Calculated properties

r2SCAN+rVV10 predicts that the band of the antisymmetric C-H stretch of CH3 bonded to Si (6 modes per cell) at the reacting site before the step O-SiMe3* + BCl3 → O-BCl2* + SiMe3Cl (earlier: SiMe3(NMe2) binds at O-H and loses NMe2 as HNMe2) on SiO₂(101) (α-cristobalite, 4.9 single silanols/nm²) (1.6 nm² cell) (remark: such values missed their lab check in r2SCAN+rVV10) has a lower end of the band's harmonic frequency range of 3089 cm^-1, a harmonic wavenumber of the highest mode in the band of 3098 cm^-1, a harmonic infrared absorption frequency for surface-normal polarisation of 3097 cm^-1 and a harmonic vibrational frequency (E ∥ surface) of 3091 cm^-1.